Computed values

compound; theory; remark; result
amorphous Sn59In41 oxide; r2SCAN+rVV10; a learned potential made the glass; "density 6.654 g/cm³; Young's modulus 120 GPa; mean coordination of the cations 5.82; mean bond length 2.106 Å; formation energy -1.77 eV/atom"
amorphous Si28.1Sc5.2Mg3.7O53.5N9.4; r2SCAN; a learned potential made the glass; formation energy -2.678 eV/atom
amorphous cobalt-aluminum-iron-boron (41 at.% Co, 20 at.% Al, 15 at.% Fe and 24 at.% B); r2SCAN; a learned potential made the glass; "density 6.616 g/cm³; mean coordination 12.1; mean bond length 2.435 Å; formation energy -0.123 eV/atom"
amorphous Sn-Mg-In-O (cation ratio Sn:Mg:In = 69:21:10); r2SCAN+rVV10; a learned potential made the glass; "density 6.111 g/cm³; Young's modulus 130 GPa; mean coordination of the cations 5.71; mean bond length 2.076 Å; formation energy -1.94 eV/atom"
amorphous germanium-selenium (9 at.% Ge and 91 at.% Se); r2SCAN+rVV10; a learned potential made the glass; "density 4.172 g/cm³; Young's modulus 11.6 GPa; mean coordination 2.18; mean bond length 2.367 Å; formation energy 0.0100 eV/atom"
amorphous Ge-doped In2O3 (9 cation % Ge); r2SCAN; a learned potential made the glass; static dielectric constant 16.9
amorphous arsenic-tellurium-selenium (40 at.% As, 38.4 at.% Te and 21.6 at.% Se); HSE06; a learned potential made the glass; calculated gap without tail states 1.55 eV
amorphous Y-Si-Al-O (cation ratio Y:Si:Al = 55:38:7); r2SCAN; a learned potential made the glass; static dielectric constant 11.5
amorphous germanium-arsenic-tellurium-sulfur (11 at.% Ge, 30 at.% As, 43 at.% Te and 16 at.% S); r2SCAN with HSE06's shift; a learned potential made the glass; refractive index at 1550 nm 3.648
amorphous Ti88Hf12 oxide; r2SCAN with HSE06's shift; a learned potential made the glass; "calculated Tauc gap 4.06 eV; refractive index at 633 nm 2.395"
amorphous germanium-tellurium-selenium (30 at.% Ge, 19 at.% Te and 51 at.% Se); r2SCAN; a learned potential made the glass; static dielectric constant 10.6
amorphous Ta/La-doped HfO2 (7 cation % Ta and 5 cation % La); r2SCAN+rVV10; a learned potential made the glass; "density 9.250 g/cm³; Young's modulus 145 GPa; mean coordination of the cations 6.40; mean bond length 2.119 Å; formation energy -3.68 eV/atom"
amorphous La19.7Al15Hf8.2O34.2N22.8; r2SCAN; a learned potential made the glass; static dielectric constant 19.9
amorphous As10Si5Te45Se40; a learned potential; -; "density 4.837 g/cm³; number density 29.75 atoms/nm³; mean coordination 2.294"
amorphous Ge30S36Te34; r2SCAN; a learned potential made the glass; static dielectric constant 13.7
amorphous Al20Sr12Si10.2Ba2.2O37.8N17.8; r2SCAN+rVV10; a learned potential made the glass; "density 3.612 g/cm³; Young's modulus 98.5 GPa; mean coordination of the cations 4.92; mean bond length 2.183 Å; formation energy -2.57 eV/atom"
amorphous Al-Hf-O (cation ratio Al:Hf = 55:45); r2SCAN+rVV10; a learned potential made the glass; "density 6.491 g/cm³; Young's modulus 156 GPa; mean coordination of the cations 5.45; mean bond length 1.966 Å; formation energy -3.46 eV/atom"
amorphous Zn-Al-Ge-In-O (cation ratio Zn:Al:Ge:In = 52:25:15:8); r2SCAN+rVV10; a learned potential made the glass; "density 4.799 g/cm³; Young's modulus 96.3 GPa; mean coordination of the cations 4.40; mean bond length 1.924 Å; formation energy -2.06 eV/atom"
amorphous Si-La-O (cation ratio Si:La = 60:40); r2SCAN with HSE06's shift; a learned potential made the glass; refractive index at 633 nm 1.758
amorphous ITZO (In:Zn:Sn = 44:34:22); r2SCAN with HSE06's shift; a learned potential made the glass; refractive index at 633 nm 2.128
amorphous In-Ge-Sn-Al-O (cation ratio In:Ge:Sn:Al = 47:20:17:16); r2SCAN+rVV10; a learned potential made the glass; "density 5.857 g/cm³; Young's modulus 104 GPa; mean coordination of the cations 5.30; mean bond length 2.031 Å; formation energy -1.99 eV/atom"
amorphous Zn-Sn-Ga-In-O (cation ratio Zn:Sn:Ga:In = 42:31:22:5); r2SCAN; a learned potential made the glass; static dielectric constant 14.4
amorphous In-Al-Zn-O (cation ratio In:Al:Zn = 56:24:20); r2SCAN; a learned potential made the glass; static dielectric constant 13.6
amorphous Ta-doped HfO2 (14 cation % Ta); r2SCAN+rVV10; a learned potential made the glass; "density 9.299 g/cm³; Young's modulus 135 GPa; mean coordination of the cations 6.44; mean bond length 2.096 Å; formation energy -3.62 eV/atom"